Compound & Symmetry & Method & Electronic density of states at the Fermi level N(E$_F$) [per eV per atom] \\
\hline
MoFeCo$_6$ & P4/mmm & r2SCAN & 0.95 \\
NiPt$_2$Zn$_4$ & R-3m & r2SCAN & 0.36 \\
La$_6$As$_2$Se$_3$S & C2/m & r²SCAN+rVV10 & 0.41 \\
HfCo$_4$As$_2$ & P4$_2$/mnm & r2SCAN & 0.34 \\
Ca$_2$Pt$_2$Au & Immm & r2SCAN & 0.33 \\
Pr2BiN & P4/nmm & r²SCAN+rVV10 & 0.13 \\
Sc$_4$RuPd & P4/mmm & r2SCAN & 0.80 \\
Ca2P & I4/mmm & r²SCAN+rVV10 & 0.25 \\
YbPtGa & Pnma & r2SCAN & 0.95 \\
LaMnCuGe$_2$ & I-4m2 & r2SCAN & 0.39 \\
TaFe$_4$Ga & F-43m & r2SCAN & 0.46 \\
BaNi6Ga4 & P-6m2 & r2SCAN & 0.56 \\
YSc$_2$Zn$_2$ & Cmcm & r2SCAN & 0.96 \\
Hf$_8$Bi & I4/mmm & r2SCAN & 0.80 \\
Er3Ag3Ga8 & Immm & r2SCAN & 0.19 \\
Ca12Ag6Sn & Im-3 & r2SCAN & 0.74 \\